Simulation summary

Compound, Symmetry, System, Theory, Remark, Result
MoSi2, Pnma, -, r²SCAN+D3(BJ)-ATM+SOC, -, density of states within about 0.4 eV of the Fermi energy 0.094 states/eV per atom
WVS3Se, P3m1, "neutral V vacancy (next to 3 S and 3 Se), 36-atom cell", rVV10, "doubtful: the cells may differ in a second way, such as a distortion that only some of them made, so their differences needn't come from the stated change", density of states within about 0.4 eV of the Fermi energy 0.335 states/eV per atom; spin polarisation near the Fermi level -4.96 %; total spin moment per cell 2.925 Bohr magnetons
tetragonal Fe1 La1 Sn3, I4mm, -, PBEsol, -, density of states within about 0.4 eV of the Fermi energy 0.597 states/eV per atom
cubic In1 Pt1 Zr6, Pm-3, "neutral platinum vacancy (V_Pt), supercell size: 32 atoms", OFR2, -, density of states within about 0.4 eV of the Fermi energy 1.072 states/eV per atom
tetragonal Co5 Ga1 Mn4, P4/mmm, "silicon substituting for gallium (Si_Ga), 1 out of 4", N12, -, density of states within about 0.4 eV of the Fermi energy 0.820 states/eV per atom; spin polarisation near the Fermi level 65.62 %; total spin moment per cell 65.13 Bohr magnetons; largest local spin magnetic moment μ_spin 2.826 Bohr magnetons
orthorhombic Al2 Ge1 La2, Cmcm, "neutral native germanium interstitial (Geᵢ), supercell size: 30 atoms", LDA, -, density of states within about 0.4 eV of the Fermi energy 0.584 states/eV per atom
monoclinic Ag1 Cu1 Sn1 Te3, P2₁/m, -, r²SCAN+D3(BJ)-ATM+SOC, -, density of states within about 0.4 eV of the Fermi energy 0.469 states/eV per atom
Mg2Sc2Au2AgZn, P-4m2, "neutral Au vacancy (site 2 of 2), 32-atom cell", r2SCAN, -, density of states within about 0.4 eV of the Fermi energy 0.527 states/eV per atom
tetragonal Al2 Mg1 Pt9, P4/mmm, -, r2SCAN, -, density of states within about 0.4 eV of the Fermi energy 0.622 states/eV per atom
tetragonal Al1 Fe2 Si1, P4/mmm, "copper substituting for iron (Cu_Fe), 1 out of 16", PBEsol, -, density of states within about 0.4 eV of the Fermi energy 0.743 states/eV per atom
CsCl-type IrAl, -, -, v2-sregTM, -, density of states within about 0.4 eV of the Fermi energy 0.338 states/eV per atom
tetragonal Al1 Ca1 Mg1 Zn2, I-4m2, "neutral aluminum vacancy (V_Al), supercell size: 25 atoms", r²SCAN+rVV10, -, density of states within about 0.4 eV of the Fermi energy 0.464 states/eV per atom